DFT results

crystal & symmetry & functional & elastic constant C33 [GPa] & elastic constant C44 [GPa] & Poisson's ratio (Hill average) & longitudinal speed of sound in a polycrystal [km/s] & transverse speed of sound in a polycrystal [km/s] & elastic Debye temperature [K] \\
\hline
Sn$_{2}$RuNiLa & I$\bar{4}$m2, #119 & HSE12s & 155.4 & 56.65 & 0.288 & 4.577 & 2.499 & 299.4 \\
TaSiC$_{2}$ & P6$_{3}$mc, #186 & DFT-PBEsol & 352.4 & 70.16 & 0.289 & 6.587 & 3.588 & 517.6 \\
W3B2 & P4/mbm & HISS & 620.2 & 255.6 & 0.254 & 6.327 & 3.632 & 535.4 \\
PbSn$_{2}$Si & P3m1, #156 & DFT-PBEsol & 89.16 & 17.14 & 0.306 & 3.390 & 1.793 & 187.7 \\